Computed values

monoclinic Sc₆SiAs₂Se₃ (C2/m), neutral V_As center, 36-atom cell, from the pure elements by SevenNet-l3i5 (machine-learned potential) => formation energy 3.09 eV
cubic MnN (Fm3̄m), Br_N center, 1 in 16 by rev-vdW-DF2 (remark: not the ground state) => density of states within about 0.4 eV of the Fermi level 0.743 states/eV per atom, spin polarisation near the Fermi level -7.03 %, net spin moment of the cell 41.38 μB, largest spin moment on one atom 2.727 μB
ZnSnBi2 (I-42d), (110) surface, 9.1 Å film by optB86b-vdW => density of states within about 0.2 eV of the Fermi level 0.117 states/eV per atom
AuNa3K2O4 (C2/m), substitutional Rb on the K site, 1/6 substitution by r²SCAN => computed widest gap near the Fermi level 2.222 eV, computed gap between filled and empty levels 2.222 eV
triclinic H₄MnPO₅F (P1̄), Cr_Mn center, 1 in 4 by r²SCAN => net spin moment of the cell 19 μB, largest spin moment on one atom 4.427 μB
rhombohedral In₂Al₃P₅ (112̄0) surface (R3m), 8.0 Å film by r²SCAN => electron affinity 4.14 eV
hexagonal Zr₃Co₂Ga₄ (P6̄), Ir_Co center (next to 3 Ga and 6 Zr), 1 in 6 by mBEEF (remark: doubtful: it includes the strain energy of another functional's geometry) => substitution energy -1.03 eV
1T-VSe₂, Bi_Se center, 1 in 18 by MACE-MPA-0 (machine-learned potential) (remark: doubtful: it includes the strain energy of another functional's geometry) => substitution energy 1.48 eV
rhombohedral Li₂PbF₆ (R3), neutral V_F center (site 2 of 2), 36-atom cell by RS-DDH => computed gap between filled and empty levels 3.990 eV, net spin moment of the cell 1 μB, largest spin moment on one atom 0.217 μB
cubic Ba₂ZnSn (110) surface (Fm3̄m), 8.7 Å film by HSE (remark: doubtful: it includes the strain energy of another functional's geometry) => surface energy 0.51 J/m²
monoclinic Pd₈AgZn₂ (100) surface (C2/m), 6.5 Å film by optPBE-vdW (remark: doubtful: it includes the strain energy of another functional's geometry) => surface energy 1.54 J/m²
tetragonal Nb₃Ir₄Zn (P4/mmm) by r²SCAN+D3(BJ)-ATM => volume 15.2 Å³ per atom
cubic MgZrPdCu (110) surface (F4̄3m), 11.3 Å film by r²SCAN => surface energy 1.48 J/m²
trigonal Sc₃Sb₂S (P3̄m1), neutral V_S center, 24-atom cell by r²SCAN => mean outward shift of the defect site's first shell of neighbours 0.066 Å, largest shift of a host atom 0.071 Å
trigonal Ca₃Bi₂Sb (P3̄1m), neutral Sbᵢ center, 36-atom cell, from the pure elements by r²SCAN (remark: doubtful) => formation energy 0.83 eV
Cs₂Rh₂NiS₄, (110)-oriented slab, about 8 Å thick (on the ordered crystal's own axes), with Te for the outermost S by GGA-PBEsol (remark: doubtful) => spin polarisation near the Fermi level 15.65 %
triclinic Ni₂Nb₄S₈TeSe₃ (P1) by GGA-PBEsol (remark: doubtful: it includes the strain energy of another functional's geometry) => energy of mixing from NiNb2S4Se2 and NiNb2S4Te2 in the C2/m structure 0.193 meV/atom
hexagonal SrRu₂O₆ (101̄1) surface (P6₃/mcm), 8.3 Å film by WC => work function 4.55 eV
Zr₃As₂, (001)-oriented slab, about 10 Å thick, with Ta for the outermost Zr by HSE => computed band gap 0.00 eV
TiNbO4 (Pmma), neutral Nb vacancy, 24-atom cell, from the pure elements by optB88-vdW (remark: doubtful: it includes the strain energy of another functional's geometry) => formation energy 4.69 eV
Sc2Ge2Se5 (Cm), (010) surface, 8.2 Å film by LDA => ionization potential 5.23 eV
MgPt2Zn2Ga2 (R-3m), Pd substituting for Pt, 1 in 8 by r²SCAN => density of states within about 0.4 eV of the Fermi level 0.248 states/eV per atom
rhombohedral BaHfS₃ (101̄0) surface (R3̄c), 8.1 Å film by HSEsol => ionization potential 6.69 eV
tetragonal Pd₄Te (P4̄2₁c) by HISS => computed band gap 0.00 eV
NbTi3O8 (Pmm2), neutral Ti vacancy (site 2 of 3), 24-atom cell by r²SCAN+SOC (remark: doubtful: a missing or small moment may come from starting with too little spin, or none) => density of states within about 0.4 eV of the Fermi level 0.650 states/eV per atom
MnIr3Al2 (P-3m1), (10-10) surface, 14.7 Å film by LDA => work function 5.00 eV
Zr2Cu (I4/mmm), (110) surface, 11.3 Å film by r²SCAN => density of states within about 0.2 eV of the Fermi level 0.959 states/eV per atom
cubic CdO2 (Pa-3), neutral Cd vacancy, 24-atom cell by AM05 (remark: doubtful: the moment doesn't fit the electron count, so bands are partly filled on this k-mesh) => computed widest gap near the Fermi level 1.498 eV, computed gap between filled and empty levels 0.000 eV
triclinic Ge₂SbSe₃ (P1̄) by HSEsol => density of states within about 0.4 eV of the Fermi level 0.186 states/eV per atom
trigonal Ge₁₁Si₅ (P3m1), neutral V_Ge center (site 11 of 11), 48-atom cell by r²SCAN => mean outward shift of the defect site's first shell of neighbours -0.381 Å, largest shift of a host atom 0.415 Å
orthorhombic In₃As₂Sb (Pmm2), Se_As center (site 2 of 3), 25% Se by r²SCAN => lattice constant a 4.491 Å, lattice constant b 13.49 Å, lattice constant c 6.263 Å, mean distance from the doped site to its 4 nearest neighbours 2.776 Å, change in volume per atom 3.117 %
Zr3SSe5 (Cm) by HSE06+D3 => computed band gap 1.14 eV